Simulation summary

Calculations on the gas-phase dissociation SiH3Et⁺ → SiH2Et + H⁺ with ωB97M-V//ωB97X-D3(BJ) (remark: not checked against measurements) yield a dissociation energy at 0 K of 7.68 eV.
With r2SCAN+rVV10, we obtain for a free-standing (001) slab of polar orthorhombic (Pca21) Hf0.5Zr0.5O2 with 8 cation layers ((1×2) slab polarized along c, alternating planes of hafnium and zirconium, 1 O²⁻ per 53 Å² cell taken from the negative face and placed on the positive face) (remark: not checked against measurements; the k-mesh can miss a band edge) an electron affinity (from the bulk band edge, polarization's positive face) of 2.91 eV and an electron affinity (from the bulk band edge, polarization's negative face) of 3.32 eV.
Calculations on the reaction [C2H3O2]* + Mo(NtBu)2(NMe2)2 → NMe2* + [C2H3O2]Mo(NtBu)2(NMe2) (Mo(NtBu)2(NMe2)2 = bis(tert-butylimido)bis(dimethylamido)molybdenum) at a full inhibitor layer of acetic acid (bound by AcOH + OH* → C2H3O2* + H2O; 3.4 per nm²), less one molecule per cell, on OH-terminated amorphous SiO2 (4.1 OH nm⁻²) (1.45 nm² of surface per supercell) with r2SCAN+rVV10 (remark: not checked against measurements; an unconfirmed saddle; one patch of a glass that a learned potential made; the slab has a lower form) yield a transition-state energy (relative to the separated reactants) of -0.02 eV and an activation barrier (from the adsorbed state) of 0.93 eV.
With DFT (PBEsol), we obtain for P at the fcc Cu Σ5 (210)[001] symmetric tilt GB (one solute per 0.86 nm² of boundary area) (remark: only its sign in r2SCAN was checked against measurements) a Rice-Wang change in the work of separation per solute atom (negative if embrittling) (solute at its most stable site on either fracture surface) of -0.57 eV.